4H-SiC (space group P63mc), F on C's site next to vanadium (V, which isn't a vacancy) on Si's site, 4H polytype, charge -1, spin 3/2, on the hexagonal site of Si and the quasi-cubic site of C, about Cs symmetry, nucleus: Si with 3 C at 1.86 to 1.93 Å, 2.77 Å from the atom with the most spin, mean of 2 alike by DD-PBE0 on HSE06 geometries -> Voronoi atomic spin population ρ 0.136 electrons
HfO2 (space group No. 29), vacancy-C pair (V_O–C_O), charge +1, spin 1/2, on the O site with 4 Hf at a mean 2.18 Å and the O site with 4 Hf at a mean 2.18 Å, about C1 symmetry, nucleus: Hf with 6 O at 2.06 to 2.25 Å and 1 C at 2.32 Å, 2.32 Å from the atom with the most spin by DD-PBE0 on HSE06 geometries (remark: this charge is never the stable one; the electron may be partly the host's own) -> Voronoi atomic spin population ρ 0.043 electrons